First-principles data

fluorinated (-111) surface of monoclinic ZrO2 with 18.0 F atoms per nm², reaction Zr(OH)4* → Zr vacancy + Zr(OH)4(g) at a top Zr atom (originally bonded to 6 F; already out on the surface, 6.4 Å from its lattice site), restructured surface, 1.33 nm² supercell
functional: rev-vdW-DF2//r2SCAN+rVV10
remark: not checked against measurements; a state may be metastable; the surface has many rebuilt forms, and lower ones may exist; the surface is metastable, as it has a lower form
desorption energy of the etch product: 3.29 eV